r2SCAN+rVV10 gives a fcc Pd(111)/monoclinic MoO2(100) junction, fit 3 an interfacial work of separation of 1.96 J/m2, a minimum distance across the interface d_min of 2.04 Å and a ΔΦ (Pd relative to MoO2) of 0.965 eV.
r2SCAN+rVV10 gives an orthorhombic SrNbO3(010)/fcc Pt(100) junction an interfacial work of separation of 3.74 J/m2, a minimum distance across the interface d_min of 2.63 Å and a ΔΦ (SrNbO3 relative to Pt) of -4.00 eV.
r2SCAN+rVV10 predicts that Fm-3m Ir(111) on Fm-3m CoSi2(111), fit 3 has an interfacial work of separation of 4.65 J/m2, a minimum distance across the interface d_min of 2.27 Å and a ΔΦ (Ir relative to CoSi2) of 0.294 eV.
r2SCAN+rVV10 gives the Fe(110)–V2C(111) interface an interfacial work of separation of 4.02 J/m2, a work of adhesion (capped at twice the metal surface energy) of 4.02 J/m2, a contact angle (CA) of 65.5 ° and a separation between the metal and substrate slabs of 0.947 Å.
r2SCAN+rVV10 gives an orthorhombic MoO3(100)/hexagonal MoS2(0001) junction an interfacial work of separation of 0.278 J/m2, a minimum distance across the interface d_min of 3.07 Å and an interface dipole barrier of 1.44 eV.
r2SCAN+rVV10 predicts that R32 Ni3Se2(10-11) on Fm-3m LiH(100) (remark: this method failed a lab check: work of separation) has an interfacial work of separation of 0.576 J/m2.
r2SCAN+rVV10 predicts that a bcc V(100)/cubic RuAl(100) junction, fit 3 has an interfacial work of separation of 8.50 J/m2, a minimum distance across the interface d_min of 2.52 Å and a ΔΦ (V relative to RuAl) of -0.418 eV.
r2SCAN+rVV10 predicts that a rock-salt MgO(100)/cubic KMnF3(100) junction has an interfacial work of separation of 1.45 J/m2, a minimum distance across the interface d_min of 2.09 Å and an interface dipole barrier of 0.0508 eV.